Sr2Cu2CoO2S2 (100) (I4/mmm), d_slab = 7.6 Å by DFT-PBEsol => density of states within about 0.2 eV of the Fermi energy 0.422 states/eV per atom, DOS spin polarization near EF -78.16 %, maximum local spin moment 2.101 μB
Ti5Cu3 (P4/mmm), neutral Cu vacancy (site 1 of 2), 32-atom cell by MS-B86bl => density of states within about 0.4 eV of the Fermi energy 0.933 states/eV per atom
Hf2PdAl3 (P6_3/mmc), neutral Al_Hf center, calculated in a cell of 36 atoms by DFT-HSE06 => density of states within about 0.4 eV of the Fermi energy 0.525 states/eV per atom
AgCuF6 (R-3) by vdW-DF-C09 (remark: doubtful: a missing or small moment may come from starting with too little spin, or none) => maximum local spin moment 0.000 μB
Fe3As (P6_3/mmc) by HSE03 => density of states within about 0.2 eV of the Fermi energy 0.269 states/eV per atom, DOS spin polarization near EF -22.97 %, maximum local spin moment 2.876 μB
Ba3Pb5O8 (I4mm) by SevenNet-0+D3(BJ) (machine-learned potential) => largest normal-mode wavenumber at the simulation cell's Brillouin-zone center 417.4 cm⁻¹
CdZn3Se2Te2 (Amm2), Bi_Te center (next to 2 Cd and 2 Zn), sublattice concentration 1/8 by DFT (LDA) (remark: doubtful) => total spin magnetic moment of the cell 0.258 μB, maximum local spin moment 0.102 μB
HoTlSe2 (R-3m) by DFT-PBEsol => formation energy -1.30 eV atom⁻¹
h-W2N3 by DFT-HSE06 => density of states within about 0.4 eV of the Fermi energy 0.266 states/eV per atom
Ti10Mn8FeRu (I4/mmm) by BEEF-vdW => density of states within about 0.4 eV of the Fermi energy 1.174 states/eV per atom, DOS spin polarization near EF -18.04 %, maximum local spin moment 0.810 μB
Ti2Pt3Se10 (C2/m) by rVV10 (remark: without LO-TO splitting) => highest phonon wavenumber at q = 0 (without LO–TO splitting) 282 cm⁻¹
NbW4Mo5 (P4/mmm), (101) surface, 9.3 Å film by r²SCAN+SOC => density of states within about 0.2 eV of the Fermi energy 0.777 states/eV per atom